Simulation summary

crystal & space group & method & 1D u_rms(Ba) at 298 K [Å] & 1D u_rms(Sn) at 298 K [Å] & 1D u_rms(S) at 298 K [Å] & 1D u_rms(F) at 298 K [Å] \\
\hline
SnBa2S3F2 & Pnma, no. 62 & DFT-r2SCAN & 0.097 & 0.100 & 0.112 & 0.114 \\